Computed values

compound & symmetry & system & functional & remark & result \\
\hline
GeSi2O6 & C222, #21 & ε_biax = -0.8% in the (010) plane & PBEsol+D3(BJ) & doubtful & directionally averaged hole effective mass (harmonic mean) 3.140 m_e \\
Sn2SeTe & - & 2D slab & MS2 & - & directionally averaged hole effective mass (harmonic mean) 0.089 m_e \\
KScTi2O6 & Amm2 & - & DFT-LDA & - & directionally averaged hole effective mass (harmonic mean) 1.597 m_e \\
MgZn2O3 & C2/m, #12 & uniaxially strained by +1.6% along [100], zero transverse strain & DFT-LDA & - & directionally averaged hole effective mass (harmonic mean) 1.202 m_e; strain energy E_s 2.329 meV atom⁻¹; uniaxial stress (+ tensile, − compressive) 4.887 GPa \\
ScGaAlN3 & I4mm, #107 & uniaxially strained by -3% along [110] & GGA-PBE & - & directionally averaged hole effective mass (harmonic mean) 0.322 m_e; strain energy E_s 8.188 meV atom⁻¹; uniaxial stress (+ tensile, − compressive) -8.976 GPa \\
GeSiO4 & I-4, #82 & uniaxially strained by -3% along [100], zero transverse strain & GGA-PBEsol & doubtful & directionally averaged hole effective mass (harmonic mean) 6.264 m_e \\
GeTi3O8 & Cmmm & - & rev-vdW-DF2 & - & directionally averaged hole effective mass (harmonic mean) 2.064 m_e \\
Li2VBiO6 & R3, #146 & cell parameters taken from Li2NbBiO6 & GGA-PBEsol & doubtful & directionally averaged hole effective mass (harmonic mean) 2.413 m_e \\